Cu8AgAl4 (space group Pmm2) | r²SCAN | plasma frequency ω_p 5.59 eV | rms Fermi velocity ⟨v_F²⟩^(1/2) 8.15 ×10⁵ m/s | λ × ρ_0 13.7 ×10⁻¹⁶ Ω m² | minimum unscreened plasma frequency 3.90 eV | maximum plasma energy ħω_p 6.81 eV | resistivity × MFP along the best axis 9.98 ×10⁻¹⁶ Ω m²
Ba2Cu2FeO6 (space group C2/m) | r2SCAN+U | plasma frequency ω_p 1.55 eV | rms Fermi velocity ⟨v_F²⟩^(1/2) 2.40 ×10⁵ m/s | λ × ρ_0 52.5 ×10⁻¹⁶ Ω m² | minimum unscreened plasma frequency 0.91 eV | maximum plasma energy ħω_p 1.84 eV | resistivity × MFP along the best axis 38.2 ×10⁻¹⁶ Ω m²